formula	symmetry	case	method	remark	result
Al3CuNi2	P4/mmm, No. 123	-	r2SCAN	-	lattice parameter a 2.890 Å; unit cell dimension c 8.690 Å; density 5.992 g/cm³; average nearest-neighbor distance 2.487 Å; minimum interatomic distance 2.469 Å
SrAl2TiO6	C2/c	(010) surface, 11.0 Å film	HSE06	-	ionization energy 7.5 eV
Al2As3Ga4PSb2	P1, No. 1	-	PET-OMat-S (machine-learned potential)	-	ΔEf -0.3 eV/atom
(100)-oriented Br6Li2MnTl surface	P-1, No. 2	5.2 Å film	HSEsol	doubtful: the cells may differ in a second way, such as a distortion that only some of them made, so their differences needn't come from the stated change	ionization energy 6.6 eV
MgS3Zn2	Imm2, No. 44	-	SevenNet-l3i5 (machine-learned potential)	-	volume 21 Å³ per atom
FeSi-type AlPd	-	Ga dopant on an Al site (Ga_Al), 1 in 16	r2SCAN+SOC	-	ΔE_sub 0.6 eV
Ge2Pt2Y	Cmme, No. 67	Pb dopant on a Ge site (Pb_Ge) (4-fold site), 1 in 12	PBEsol	-	ΔE_sub 1.4 eV
Hf2Se2Te4Zr	P3m1, No. 156	neutral Te vacancy (V_Te) (site 2 of 4), 36-atom cell	HSE06+D3(BJ)	-	N(E) within ~0.4 eV of EF 0.203 states/eV per atom
Ga6Al4P8SbAs	Pm	-	PBEsol	-	mean As–neighbor distance (4 nearest neighbors) 2.419 Å; mean Sb–neighbor distance (4 nearest neighbors) 2.545 Å
(001)-oriented Hf3InTi surface	Cmcm, No. 63	4.4 Å film	HSE06	doubtful: it includes the strain energy of another functional's geometry	surface formation energy 1.6 J m-2
(11-20)-oriented Bi2CdK4 surface	R-3m, No. 166	12.2 Å film	r2SCAN+SOC	doubtful: it includes the strain energy of another functional's geometry	surface formation energy 0.2 J m-2
Ca2CuFeO3S	-	(100) slab, about 8 Å thick	HSE06	-	ionization energy 4.1 eV
(110)-oriented MoNbW2 surface	F-43m, No. 216	11.2 Å film	PBEsol	-	work function φ 4.7 eV
Ge2Sb2SeTe4	Cm, No. 8	Pb dopant on a Sb site (Pb_Sb) (next to 2 Se and 4 Te), 1 in 8	MACE-MPA-0 (machine-learned potential)	-	ΔE_sub -0.6 eV
Al3Pt2	P-3m1, No. 164	Sc dopant on an Al site (Sc_Al) (6-fold site), 1 in 18	optB88-vdW	-	N(E) within ~0.4 eV of EF 0.215 states/eV per atom
(001)-oriented Ca2GaPd6 surface	C2/m, No. 12	17.6 Å film	PBEsol	-	work function φ 4.9 eV